Calculations on Si dangling bond back-bonded to two Si and one O near the HfSiO$_4$/Si(001) interface (0.7 Å into the Si from interface 1, the upper (001) face of Si against HfSiO4, total charge +1, reaction: Si-H + H on an anion → bare Si + H2) with hybrid DFT (HSE06) (remark: one path at one site in one model; the reactants have a lower arrangement; this method missed its lab check) yield an E$_{TS}$ − E$_{IS}$ of 0.65 eV and a reaction energy of 0.55 eV.
With RPBE, we obtain for a normal Si-O bond close to the Si(001)/SiO$_2$ interface (0.7 Å into the amorphous SiO2 from interface 1, total charge 0, reaction: Si-O + NH3 → Si-NH2 + H-O) (remark: one path at one site in one model; the bonds that change differ from those named; more than one step, with one saddle converged; not checked against measurements) an E$_{TS}$ − E$_{IS}$ of 2.63 eV and a reverse barrier of 0.88 eV.